Computed values

## K2CdGeSe3S in Cm
HSE results
conduction-band effective mass: 0.50 m_0

## monoclinic CaGaI$_{3}$ in C2/m, #12
TASK results
remark: doubtful
conduction-band effective mass: 0.63 m_0

## Al3Sc6In2GaN12 in P-1
r²SCAN results
remark: doubtful
conduction-band effective mass: 0.50 m_0

## orthorhombic GeSbTe in Pnna, #52, free-standing 2D crystal, 1 ML
HSE06+D3(BJ) results
conduction-band effective mass: 1.42 m_0

## Ag2HgSiOTe3 in Cm
GGA-PBEsol results
remark: doubtful: the gap is so narrow that the bands may be inverted
conduction-band effective mass: 0.11 m_0

## monoclinic TeS$_{2}$ (tellurium disulfide) in C2, #5
HSE06+D3 results
conduction-band effective mass: 1.18 m_0

## ZrNbO4F in C2/m
LDA+U results
conduction-band effective mass: 1.06 m_0

## cubic Sr$_{4}$Po$_{3}$S in Pm$\bar{3}$m, #221
HSE results
conduction-band effective mass: 0.34 m_0

## monoclinic Rb$_{2}$TeBr$_{2}$Cl$_{2}$I$_{2}$ in C2/m, #12
GGA-PBEsol results
remark: doubtful
conduction-band effective mass: 0.48 m_0

## orthorhombic CsK$_{2}$CdF$_{5}$ in Immm, #71
r²SCAN results
conduction-band effective mass: 0.53 m_0

## tetragonal ordered MgS$_{0.75}$Te$_{0.125}$Se$_{0.125}$ in I$\bar{4}$2m, #121
HLE16 results
conduction-band effective mass: 0.36 m_0

## Cs3CoH6 in Fm-3m
r²SCAN results
conduction-band effective mass: 0.58 m_0

## monoclinic In$_{5}$GaP$_{6}$ in C2, #5
r²SCAN results
conduction-band effective mass: 0.08 m_0

## monoclinic ordered Hf$_{0.25}$Zr$_{0.5}$Ti$_{0.25}$S$_{2}$ in Pm, #6, free-standing 2D crystal, 1 ML
HISS results
conduction-band effective mass: 0.54 m_0

## monoclinic ordered WS$_{1.5}$Te$_{0.5}$ in C2/m, #12, free-standing 2D crystal, 1 ML
GLLB-SC results
conduction-band effective mass: 0.42 m_0

## trigonal RaAs$_{2}$O$_{6}$ in P$\bar{3}$1m, #162
GGA-PBEsol results
conduction-band effective mass: 0.40 m_0

## rhombohedral ordered GeSe$_{0.5}$Te$_{0.5}$ in R3m, #160
LDA results
conduction-band effective mass: 0.32 m_0

## orthorhombic MgSi$_{2}$O$_{5}$ in Cmcm, #63
MS0 results
conduction-band effective mass: 0.45 m_0

## 2H-tin(IV) sulfide in P$\bar{3}$m1, #164
r²SCAN+rVV10 results
conduction-band effective mass: 0.43 m_0

## orthorhombic SrCaMgP$_{2}$ in Cmc2$_{1}$, #36
r²SCAN results
conduction-band effective mass: 0.37 m_0

## rhombohedral ordered RhAsTe$_{0.75}$Se$_{0.25}$ in R3, #146
r²SCAN results
conduction-band effective mass: 0.41 m_0

## monoclinic ordered Ba$_{0.5}$Sr$_{1.5}$SH$_{2}$ in Cm, #8
GGA-PBEsol results
remark: doubtful
conduction-band effective mass: 0.61 m_0

## monoclinic WSTe in Pm, #6, free-standing 2D crystal, 1 ML
HSE06+D3 results
conduction-band effective mass: 0.38 m_0

## orthorhombic Cs$_{2}$K$_{4}$I$_{5}$Br in Amm2, #38
GGA-PBEsol results
conduction-band effective mass: 0.35 m_0